First-principles data

compound, symmetry, system, method, remark, γ_surf [J m-2]
monoclinic Os4ZnAl6Si (130) surface, P2, -, DFT (r2SCAN), may be polar, 2.2
orthorhombic silicon mononitride (100) surface, Pnnm, -, DFT (r2SCAN), -, 2.1
tetragonal Zr2RuPd2 (001) surface, I4/mmm, -, DFT (r2SCAN), -, 1.8
cubic Mo6Ni16Si7 (111) surface, Fm-3m, spin-paired calculation, DFT (r2SCAN), -, 2.3